At the TASK level, near-interfacial nitrogen vacancy in the Al2O3/GaN(0001) system (6.1 Å into the GaN from interface 2, the N face, (000-1), of GaN against Al2O3, at a site bonded to 4 Ga) (remark: one site in one model; not converged with the cell's size; the same calculation in HSE06 missed its lab check) shows a (+3/+1) charge transition level above the VBM of GaN of 0.10 eV.
At the HSE06 level, H_i near the SiO2/GaN interface, both polar faces of GaN (3.4 Å into the amorphous SiO2 from interface 2, the N face, (000-1), of GaN against SiO2, bonded to 1 O at charge +1, bonded to 1 Ga at charge -1) (remark: one site in one model; includes a wider rearrangement of the stack; this method missed its lab check) shows a (+1/-1) charge transition level above the VBM of GaN of 3.18 eV, an EC − Et (+1/-1, GaN) of 0.03 eV, a (+1/-1) charge transition level above the VBM of amorphous SiO2 of 4.22 eV and a (+1/-1) charge transition level below the CBM of amorphous SiO2 of 3.25 eV.